Simulation summary

1. Hf4AgCu (space group C2/m): LDA DOS within ~0.2 eV of EF 0.487 states/eV per atom
2. (101) cerium oxytelluride surface (space group I4/mmm), 3.9 Å film: PBE+D3(BJ) DOS within ~0.2 eV of EF 2.511 states/eV per atom, spin polarisation in the vicinity of the Fermi level 99.93 %, largest on-site spin moment 0.930 μB
3. (0001) A7 elemental antimony surface, 14.7 Å film: PBE DOS within ~0.2 eV of EF 0.120 states/eV per atom
4. Sr2CuO4, thin film exposing the (001) face, about 12 Å thick (on the ordered crystal's own axes), with Ba for the outermost Sr: LDA (remark: doubtful) DOS within ~0.2 eV of EF 0.605 states/eV per atom